compound  space group  functional  result
CaY3Ti4O12  P1, no. 1  r²SCAN+U shifted to the HSE06 gap  computed onset above band gap 0.14 eV
Rb2Cu3Br8  P-1, no. 2  r²SCAN+rVV10 shifted to the HSE06 gap  computed onset above band gap 0.13 eV; onset of direct absorption at 10 per μm 2.37 eV; direct absorption at 589 nm 1.6 per μm; efficiency of an ideal solar cell 0.5 μm thick by direct absorption 19.2 %
TlCaPS4  P2_1/m, no. 11  r²SCAN+rVV10 shifted to the HSE06 gap  computed onset above band gap 0.59 eV; efficiency of an ideal solar cell 0.5 μm thick by direct absorption 1.2 %
Tl2NpW3O12  R-3m, no. 166  r²SCAN shifted to the HSE06 gap  computed onset above band gap 0.33 eV; onset of direct absorption at 10 per μm 2.84 eV; direct absorption at 589 nm 0.00 per μm; efficiency of an ideal solar cell 0.5 μm thick by direct absorption 9.4 %
Rb8Br3Cl4  C2/m  r²SCAN+rVV10 shifted to the HSE06 gap  computed onset above band gap 0.24 eV; onset of direct absorption at 10 per μm 0.97 eV; direct absorption at 589 nm 9.0 per μm; efficiency of an ideal solar cell 0.5 μm thick by direct absorption 9.9 %
In3NpBr7  Cm, no. 8  r²SCAN+rVV10 shifted to the HSE06 gap  computed onset above band gap 0.23 eV; onset of direct absorption at 10 per μm 1.37 eV; direct absorption at 589 nm 2.0 per μm; efficiency of an ideal solar cell 0.5 μm thick by direct absorption 26.2 %
PtSe  P42/mmc  r²SCAN shifted to the HSE06 gap  computed onset above band gap 0.99 eV; direct absorption at 589 nm 4.1 per μm
Tl2CrCl3F  Cmmm, no. 65  r²SCAN+U+rVV10 shifted to the HSE06 gap  computed onset above band gap 0.74 eV; onset of direct absorption at 10 per μm 5.02 eV; direct absorption at 589 nm 0.00 per μm; efficiency of an ideal solar cell 0.5 μm thick by direct absorption 5.2 %
Ag2RhV2Se6  P-1, no. 2  r²SCAN shifted to the HSE06 gap  computed onset above band gap 0.72 eV; onset of direct absorption at 10 per μm 2.07 eV; direct absorption at 589 nm 11 per μm; efficiency of an ideal solar cell 0.5 μm thick by direct absorption 12.2 %
BaCa2RhO5  Immm, no. 71  r²SCAN shifted to the HSE06 gap  computed onset above band gap 0.08 eV; direct absorption at 589 nm 43 per μm
KNaBiCl6  P312, no. 149  r²SCAN+rVV10 shifted to the HSE06 gap  computed onset above band gap 0.07 eV; onset of direct absorption at 10 per μm 0.94 eV; direct absorption at 589 nm 7.8 per μm; efficiency of an ideal solar cell 0.5 μm thick by direct absorption 15.0 %
Tl2NiI2Cl2  Fmmm, no. 69  r²SCAN+U+rVV10 shifted to the HSE06 gap  computed onset above band gap 0.42 eV; direct absorption at 589 nm 1.1 per μm; efficiency of an ideal solar cell 0.5 μm thick by direct absorption 17.3 %
RbPo  Pbam, no. 55  r²SCAN shifted to the HSE06 gap with spin–orbit coupling  computed onset above band gap 0.20 eV; direct absorption at 589 nm 40 per μm
CsLaFeS3  P2_1/m, no. 11  r²SCAN+rVV10 shifted to the HSE06 gap  computed onset above band gap 0.00 eV; onset of direct absorption at 10 per μm 2.37 eV; direct absorption at 589 nm 0.00 per μm; efficiency of an ideal solar cell 0.5 μm thick by direct absorption 10.1 %
AuSe2O5  C2/c, no. 15  r²SCAN+rVV10 shifted to the HSE06 gap  computed onset above band gap 0.11 eV; direct absorption at 589 nm 39 per μm
Na2NiRhF8  Cmmm, no. 65  r²SCAN+U shifted to the HSE06 gap  computed onset above band gap 0.03 eV
Fe2SeS  P4mm  r²SCAN+rVV10 shifted to the HSE06 gap  computed onset above band gap 0.13 eV; onset of direct absorption at 10 per μm 2.90 eV; direct absorption at 589 nm 0.00 per μm; efficiency of an ideal solar cell 0.5 μm thick by direct absorption 17.6 %
C15H10Cl2O  P-1, no. 2  r²SCAN+rVV10 shifted to the HSE06 gap  computed onset above band gap 0.09 eV
PaSe4Br6  P-1  r²SCAN+rVV10 shifted to the HSE06 gap  computed onset above band gap 0.06 eV; onset of direct absorption at 10 per μm 1.27 eV; direct absorption at 589 nm 0.22 per μm; efficiency of an ideal solar cell 0.5 μm thick by direct absorption 19.8 %
Sr3Cr2NbO9  P-3m1, no. 164  r²SCAN+U shifted to the HSE06 gap  computed onset above band gap 0.04 eV; onset of direct absorption at 10 per μm 1.39 eV; efficiency of an ideal solar cell 0.5 μm thick by direct absorption 29.2 %